Simulation summary

Ru [P63/mmc], adsorbed atomic Si on the (0001) surface, unreconstructed, with the A step (close-packed, with a square microfacet), on the vicinal (01-19) surface with terraces 10.5 Å wide on average, between A and B steps in turn, one Si per 8.1 Å of step; DFT (PBEsol) (remark: the same calculation in r2SCAN+rVV10 missed its lab check); E<sub>terrace</sub> − E<sub>step</sub> (total energies at the most stable site of each kind, positive if the step is preferred) 1.21 eV; change in step line energy upon Si segregation from the terrace to the step edge -150 meV/Å; base-10 logarithm of the occupation of the most favourable step site relative to the most favourable terrace site (dilute Boltzmann approximation, 25 °C) 20.4; base-10 logarithm of the occupation of the most favourable step site relative to the most favourable terrace site (dilute Boltzmann approximation, 200 °C) 12.9; base-10 logarithm of the occupation of the most favourable step site relative to the most favourable terrace site (dilute Boltzmann approximation, 400 °C) 9.0
Ir [Fm-3m], solute Mn on the (111) surface, unreconstructed, with the B step (close-packed, with a triangular microfacet), on the vicinal (332) surface with terraces 12.5 Å wide, one Mn per 8.1 Å of step; DFT (PBEsol) (remark: the same calculation in r2SCAN+rVV10 missed its lab check); E<sub>terrace</sub> − E<sub>step</sub> (total energies at the most stable site of each kind, positive if the step is preferred) 0.40 eV; change in step line energy upon Mn segregation from the terrace to the step edge -49 meV/Å; base-10 logarithm of the occupation of the most favourable step site relative to the most favourable terrace site (dilute Boltzmann approximation, 25 °C) 6.7; base-10 logarithm of the occupation of the most favourable step site relative to the most favourable terrace site (dilute Boltzmann approximation, 200 °C) 4.2; base-10 logarithm of the occupation of the most favourable step site relative to the most favourable terrace site (dilute Boltzmann approximation, 400 °C) 3.0
cubic copper (Cu) [Fm-3m], atomic Si adsorbate on the (111)-oriented surface, close-packed B step (triangular riser) of the non-reconstructed (332) vicinal face, 11.7 Å terrace width, Si line density 1 per 7.6 Å of step; r2SCAN+rVV10 on rescaled PBEsol geometries (remark: this method missed its lab check); E<sub>terrace</sub> − E<sub>step</sub> (total energies at the most stable site of each kind, positive if the step is preferred) 0.90 eV; change in step line energy upon Si segregation from the terrace to the step edge -119 meV/Å; base-10 logarithm of the occupation of the most favourable step site relative to the most favourable terrace site (dilute Boltzmann approximation, 25 °C) 15.2; base-10 logarithm of the occupation of the most favourable step site relative to the most favourable terrace site (dilute Boltzmann approximation, 200 °C) 9.6; base-10 logarithm of the occupation of the most favourable step site relative to the most favourable terrace site (dilute Boltzmann approximation, 400 °C) 6.7
cubic wolfram (W) [Im-3m], Mo solute atom at the (110) surface, on unreconstructed stepped (5 4 -1) with 11.6 Å terraces and step edges parallel to [1-11], one Mo every 8.2 Å along the step direction; RPBE on rescaled PBEsol geometries (remark: the same calculation in r2SCAN+rVV10 missed its lab check); E<sub>terrace</sub> − E<sub>step</sub> (total energies at the most stable site of each kind, positive if the step is preferred) 0.16 eV; change in step line energy upon Mo segregation from the terrace to the step edge -19 meV/Å; base-10 logarithm of the occupation of the most favourable step site relative to the most favourable terrace site (dilute Boltzmann approximation, 25 °C) 2.6; base-10 logarithm of the occupation of the most favourable step site relative to the most favourable terrace site (dilute Boltzmann approximation, 200 °C) 1.7; base-10 logarithm of the occupation of the most favourable step site relative to the most favourable terrace site (dilute Boltzmann approximation, 400 °C) 1.2